Simulation summary

| Crystal | System | Theory | Remark | Result |
|---|---|---|---|---|
| SiH4 on F-terminated Si(111), all top-layer Si dangling bonds capped by F | coverage 0.87 per nm², intact | r²SCAN+rVV10 | an idealized termination | E_def(surface) 0.01 eV; deformation energy of the adsorbate 0.00 eV; interaction energy of adsorbate and substrate frozen in their adsorbed geometries -0.14 eV; change in nonlocal dispersion energy on adsorption -0.10 eV; ΔZPVE upon adsorption 0.03 eV; maximum harmonic frequency of the adsorbate 2244 cm⁻¹ |
| ZnCl2 on the (101) face of low-cristobalite SiO2 bearing 4.9 single silanol groups per nm² | coverage 0.61 per nm², intact | r²SCAN+rVV10 | - | E_def(surface) 0.51 eV; deformation energy of the adsorbate 0.51 eV; interaction energy of adsorbate and substrate frozen in their adsorbed geometries -2.41 eV; change in nonlocal dispersion energy on adsorption -0.23 eV; ΔZPVE upon adsorption 0.02 eV; maximum harmonic frequency of the adsorbate 400 cm⁻¹ |
| CoCp(CO)2 adsorbed on hydroxylated anatase TiO2(001), with 4.7 terminal OH per nm² | coverage 0.78 per nm², intact | r²SCAN+rVV10 | the real surface's reconstruction is left out | E_def(surface) 0.04 eV; deformation energy of the adsorbate 0.01 eV; interaction energy of adsorbate and substrate frozen in their adsorbed geometries -0.85 eV; change in nonlocal dispersion energy on adsorption -0.44 eV |
| NF3 adsorbed on the clean Cu(111) surface | coverage 1.14 per nm², intact | r²SCAN+rVV10 | at best metastable, as a reacted form is lower in r2SCAN+rVV10 | E_def(surface) 0.01 eV; deformation energy of the adsorbate 0.00 eV; interaction energy of adsorbate and substrate frozen in their adsorbed geometries -0.23 eV; change in nonlocal dispersion energy on adsorption -0.20 eV; ΔZPVE upon adsorption 0.01 eV; maximum harmonic frequency of the adsorbate 994 cm⁻¹ |
| Zr(NMe2)4 adsorbed on bare α-Al2O3(0001) | coverage 0.73 per nm², intact | r²SCAN+rVV10 | - | E_def(surface) 1.48 eV; deformation energy of the adsorbate 3.72 eV; interaction energy of adsorbate and substrate frozen in their adsorbed geometries -11.59 eV; change in nonlocal dispersion energy on adsorption -1.07 eV |
| GaMe3 adsorbed on bare cubic TaN(100), distorted | coverage 0.65 per nm², intact | r²SCAN+rVV10 | the thin slab distorts; the surface is metastable, as it has a lower form | E_def(surface) 0.25 eV; deformation energy of the adsorbate 0.90 eV; interaction energy of adsorbate and substrate frozen in their adsorbed geometries -2.91 eV; change in nonlocal dispersion energy on adsorption -0.61 eV |
| dicobalt hexacarbonyl tert-butylacetylene adsorbed on bare monoclinic ZrO2(-111) | coverage 0.75 per nm², intact | r²SCAN+rVV10 | at best metastable, as a reacted form is lower in r2SCAN+rVV10 | E_def(surface) 1.55 eV; deformation energy of the adsorbate 1.89 eV; interaction energy of adsorbate and substrate frozen in their adsorbed geometries -5.28 eV; change in nonlocal dispersion energy on adsorption -0.82 eV |
| H2O2 adsorbed on β-Si3N4(0001) with 6.0 OH and 6.0 NH per nm² | coverage 0.67 per nm², intact | r²SCAN+rVV10 | the surface is metastable, as it has a lower form | E_def(surface) 0.13 eV; deformation energy of the adsorbate 0.01 eV; interaction energy of adsorbate and substrate frozen in their adsorbed geometries -0.88 eV; change in nonlocal dispersion energy on adsorption -0.17 eV; ΔZPVE upon adsorption 0.07 eV; maximum harmonic frequency of the adsorbate 3735 cm⁻¹ |
| N2O on the AlN(0001) surface with 3/4 ML NH2 and 1/4 ML NH3 on the top Al atoms | coverage 1.00 per nm², intact | r²SCAN+rVV10 | the slab has an unscreened polarization field | E_def(surface) 0.00 eV; deformation energy of the adsorbate 0.00 eV; interaction energy of adsorbate and substrate frozen in their adsorbed geometries -0.22 eV; change in nonlocal dispersion energy on adsorption -0.12 eV; ΔZPVE upon adsorption 0.01 eV; maximum harmonic frequency of the adsorbate 2341 cm⁻¹ |
| SiHMe3 adsorbed on a free monolayer of MoS2, with one top S in 16 missing | coverage 0.72 per nm², intact | r²SCAN+rVV10 | - | E_def(surface) 0.00 eV; deformation energy of the adsorbate 0.00 eV; interaction energy of adsorbate and substrate frozen in their adsorbed geometries -0.40 eV; change in nonlocal dispersion energy on adsorption -0.30 eV |
| NH2 on chlorinated monoclinic HfO2(-111) with 2.3 singly coordinated (terminal) and 6.9 bridging Cl per nm² | coverage 0.76 per nm², intact | r²SCAN+rVV10 | - | E_def(surface) 0.58 eV; deformation energy of the adsorbate 0.05 eV; interaction energy of adsorbate and substrate frozen in their adsorbed geometries -1.46 eV; change in nonlocal dispersion energy on adsorption -0.16 eV; ΔZPVE upon adsorption 0.17 eV; maximum harmonic frequency of the adsorbate 3532 cm⁻¹ |
| HfI4(ads) on TiN(111) with oxygen termination (1 ML, next nitrogen sites) and an H:O ratio of 1:3 in the terminating layer, H being bound to O | coverage 1.08 per nm², intact | r²SCAN+rVV10 | an idealized termination | E_def(surface) 0.86 eV; deformation energy of the adsorbate 2.62 eV; interaction energy of adsorbate and substrate frozen in their adsorbed geometries -4.89 eV; change in nonlocal dispersion energy on adsorption -0.82 eV; ΔZPVE upon adsorption 0.02 eV; maximum harmonic frequency of the adsorbate 178 cm⁻¹ |
| SiF4 adsorbed on Ru(0001), with a full layer of H in fcc hollows | coverage 0.99 per nm², intact | r²SCAN+rVV10 | - | E_def(surface) 0.00 eV; deformation energy of the adsorbate 0.00 eV; interaction energy of adsorbate and substrate frozen in their adsorbed geometries -0.28 eV; change in nonlocal dispersion energy on adsorption -0.21 eV; ΔZPVE upon adsorption 0.01 eV; maximum harmonic frequency of the adsorbate 1024 cm⁻¹ |
| Si2Cl6 adsorbed on the clean W(110) surface | coverage 0.88 per nm², intact | r²SCAN+rVV10 | at best metastable, as a reacted form is lower in r2SCAN+rVV10 | E_def(surface) 0.11 eV; deformation energy of the adsorbate 0.12 eV; interaction energy of adsorbate and substrate frozen in their adsorbed geometries -1.10 eV; change in nonlocal dispersion energy on adsorption -0.83 eV |
| ZnEt2 adsorbed on GaN(0001), with OH on three in four of the top Ga atoms and H2O on the rest | coverage 0.95 per nm², intact | r²SCAN+rVV10 | the slab has an unscreened polarization field; the surface is metastable, as it has a lower form | E_def(surface) 0.53 eV; deformation energy of the adsorbate 0.82 eV; interaction energy of adsorbate and substrate frozen in their adsorbed geometries -2.01 eV; change in nonlocal dispersion energy on adsorption -0.41 eV |
| COS adsorbed on the clean Mo(110) surface | coverage 0.89 per nm², intact | r²SCAN+rVV10 | partly dissociated, with a bond stretched by over 18%; at best metastable, as a reacted form is lower in r2SCAN+rVV10 | E_def(surface) 0.30 eV; deformation energy of the adsorbate 4.70 eV; interaction energy of adsorbate and substrate frozen in their adsorbed geometries -8.07 eV; change in nonlocal dispersion energy on adsorption -0.36 eV; ΔZPVE upon adsorption -0.02 eV; maximum harmonic frequency of the adsorbate 1059 cm⁻¹ |